{"compound": "migration of the complex of substitutional Ni and a vacancy on Al sites along the Σ3 (111) symmetric tilt grain boundary about [1-10] in CsCl-structured IrAl", "method": "r2SCAN meta-GGA", "remark": "not checked against measurements", "segregation energy from the same defect in bulk IrAl (negative if bound) [eV]": 2.53}